Ba3Zn3Bi4 [C2/c] was studied in r2SCAN, where its net spin moment equals 0.00 μB per atom.
CaFe4V2O12 [P63/mmc] was studied in r2SCAN+U, where its shear modulus G equals 50 GPa and its Young's modulus (Y) equals 134 GPa.
Within r2SCAN, W3MnSi8 [P4/mmm] is found to have a bulk modulus B0 of 219 GPa.
Ta2CO7 [P-1, No. 2] was studied in r2SCAN+rVV10, where its V/N equals 12.2 A^3/atom.